Simulation summary

formula  system  theory  remark  initial-state O 1s binding-energy shift (relative to its element's mean in the defect-free film) [eV]  initial-state O 1s binding-energy shift (relative to the same atom without the defect) [eV]
melt-quenched amorphous InGaZnO4 (quench rate 3 K/ps)  O atom (bonded to 2 In, 1 Ga and 1 Zn; 3.00 Å from the defect) at interstitial H (charge -1; as a hydroxyl; nearest metals Ga at 2.4 Å, Ga at 2.4 Å, In at 2.6 Å, In at 2.7 Å and In at 2.9 Å)  r2SCAN  not checked against measurements; a learned potential made the glass; metals trap two of the electrons, and in HSE06 such forms are almost never as stable as charge +1; without the cell's charged background, about 0.2 eV higher per unit of positive charge; with the core hole its sign may differ  0.08  -0.40